Q: What does PBE give for HfVO4 in Cmmm (-1% uniaxial strain along [001])?
A: The theoretical E<sub>g</sub> is 0.00 eV.

Q: What does LDA give for Al<sub>2</sub>Ga<sub>2</sub>SiO<sub>8</sub> in No. 8 ((001) in-plane biaxial strain of +1.5%)?
A: The theoretical E<sub>g</sub> is 3.13 eV.

Q: What does LDA give for Al<sub>3</sub>CuNiRh in No. 63?
A: The theoretical E<sub>g</sub> is 0.00 eV.

Q: What does LDA give for Pb<sub>3</sub>S<sub>2</sub>Te in No. 164?
A: The theoretical E<sub>g</sub> is 0.21 eV.